{"compound": "H/Si(100)-(2×1) (1 ML, one H per dimer atom)", "system": "surface Si atom (bonded to 4 Si, and to Cu of the adsorbate; 1.1 Å below the adsorbate-free surface's top heavy atom) beside the adsorbed product of the step Si-H* + Cu(dmap)2 → Si-Cu(dmap)* + Hdmap (dmap = 1-dimethylamino-2-propoxo), areal coverage of 0.85 per square nanometer", "method": "r²SCAN+rVV10", "remark": "the product may have lower forms", "shortest Si–Si bond length [angstrom]": 2.37, "longest Si-Si bond distance [angstrom]": 2.43, "surface–adsorbate Si–Cu bond length [angstrom]": 2.41}
{"compound": "bare Si0.5Ge0.5(100), with buckled dimers (p(2×2))", "system": "surface Si atom (bonded to 2 Si and Ge, and to O of the adsorbate; 0.6 Å below the adsorbate-free surface's top heavy atom) beside intact adsorbed acetylacetone (enol), coverage 0.82 per nm²", "method": "r²SCAN+rVV10", "remark": "one random arrangement of the alloy", "shortest Si–Si bond length [angstrom]": 2.35, "longest Si-Si bond distance [angstrom]": 2.37, "d_Si-Ge [angstrom]": 2.42, "surface–adsorbate Si–O bond length [angstrom]": 1.69}